DFT results

[BEEF-vdW] (11-20) rhombohedral NiSnBi surface (R-3m, No. 166), slab thickness = 8.5 Å (remark: doubtful: it includes the strain energy of another functional's geometry): surface energy γ = 0.6 J m-2
[GGA-PBEsol] V2W5, slab model of the (001) surface, ~14 Å thick ({310} of the parent cubic lattice), outermost W replaced by Mo: DOS near E_F (about ±0.2 eV) = 0.627 states/eV per atom
[EAM (force field)] tetragonal TaCoNi2 (I-4m2, No. 119): VRH shear modulus G = 79.73 GPa, modulus of elasticity (Hill average) = 212.9 GPa, single-crystal elastic constant C11 = 291.7 GPa, single-crystal elastic constant C12 = 208.2 GPa, single-crystal elastic constant C13 = 170.7 GPa, single-crystal elastic constant C33 = 266.4 GPa
[GGA-PBEsol] indium vanadate-V, Sc substitutional on vanadium (Sc(V)), site fraction 1/4: calculated HOMO-LUMO energy gap ΔE_HL = 0.266 eV
[mBEEF] trigonal W2V2S5Te3 (P3m1, No. 156), Nb substitutional on W (Nb(W)) (next to 6 Te), site fraction 1/6: DOS near E_F (about ±0.4 eV) = 0.329 states/eV per atom, DOS spin polarization near E_F = 9.66 %, total spin moment per cell = 6.019 μB, largest on-site spin moment = 1.286 μB
[LDA] monoclinic SnGeTe2 (Pm, No. 6), neutral vacant Te site (VTe) (site 4 of 4), 32-atom cell, chemical potentials of the pure elements (remark: doubtful: it includes the strain energy of another functional's geometry): formation energy = 1.9 eV
[r²SCAN] B1 zirconium nitride: DOS near E_F (about ±0.2 eV) = 0.323 states/eV per atom, Fermi velocity averaged over the Fermi surface = 10.48 10⁵ m/s
[r²SCAN+rVV10] Fe2PtNi (I4/mmm), (100) surface, 5.5 Å film: net spin moment = 1.9 Bohr magnetons per atom
[HISS] HgZn2Se2Te (P3m1), (11-20) surface, 8.4 Å film: calculated direct gap E_g,dir = 2.331 eV
[r²SCAN] triclinic Cu4MoW3O14 (P1, No. 1): ΔH_f = -1.7 eV per atom
[r²SCAN] TiPdNiAu, slab model of the (100) surface, approx. thickness 8 Å, Cd instead of the outermost Au (remark: doubtful: the cells may be in different spin or electronic states, so their differences needn't come from the stated change): workfunction = 4.3 eV
[GGA-PBEsol] (110) cubic Hf2CuGa surface (Fm-3m, No. 225), slab thickness = 4.6 Å: calculated E_gap = 0.0 eV